Simulation summary

- reaction HCOOH* → HCO* + OH* on Ir(211) precovered with 1.6 (EtCp) per nm², cell cross-section 1.82 nm^2: rev-vdW-DF2 (remark: this method missed its lab check on clean surfaces' barriers; any barrier to entering the layer is left out) transition-state energy relative to the gas-phase reactant -0.53 eV
- elementary step N2H4* → 2 NH2* on an Mo(110) slab with 2.3 EtCp/nm² precoverage, cell cross-section 1.75 nm^2: RPBE//rev-vdW-DF2 (remark: any barrier to entering the layer is left out) transition-state energy relative to the gas-phase reactant 0.73 eV
- the reaction Ru(dmbd)(CO)3* → Ru(dmbd)(CO)2* + CO* on Ru(10-15) precovered with 11.8 H per nm², 1.69 nm² cell, dmbd: 2,3-dimethylbutadiene: r2SCAN+rVV10//rev-vdW-DF2 (remark: the same calculation in rev-vdW-DF2 missed its lab check on clean surfaces' barriers) transition-state energy relative to the gas-phase reactant -3.25 eV
- reaction Rh(CH2CHCHCH2)(Cp)* → Rh(CH2CHCHCH)(Cp)* + H* on Rh(111) precovered with 10.2 O per nm², cell cross-section 1.57 nm^2: RPBE//rev-vdW-DF2 (remark: any barrier to entering the layer is left out) transition-state energy relative to the gas-phase reactant 1.59 eV
- decomposition of WOCl4* to WCl4* + O* over silicon-terminated tetragonal WSi2(112) with preadsorbed iodine (5.6 atoms/nm²), cell cross-section 1.24 nm^2: optB88-vdW//rev-vdW-DF2 (remark: the same calculation in rev-vdW-DF2 missed its lab check on clean surfaces' barriers; the layer has a lower arrangement that the search missed; the barrier may be too high, as the path starts above the reactants' lowest state; the surface itself rearranges; the layer rearranges into a higher form than its reference, and a lower one may exist; may include a further rebuilding of the surface) transition-state energy relative to the gas-phase reactant 0.28 eV